Calculated properties

formula & space group & method & result \\
\hline
Fm3̄m ZrO₂ (111) grown on Pbcn MgTe₂O₅ (010) & - & r2SCAN+rVV10 & work of separation 1.24 J/m2; minimum interfacial distance 2.00 Å; interfacial dipole energy 0.218 eV \\
Sc2TeO6 & P321 & DFT-r2SCAN & calculated band gap 3.72 eV \\
Im3̄m Nb (111) grown on P6₃/mmc Ru (0001) & - & r2SCAN+rVV10 & work of separation 4.60 J/m2; minimum interfacial distance 2.50 Å; junction contact potential -1.24 eV \\
Cmce KO (110) grown on Fd3̄m Si (110) & - & r2SCAN+rVV10 & work of separation 1.26 J/m2; minimum interfacial distance 1.74 Å; interfacial dipole energy -4.07 eV \\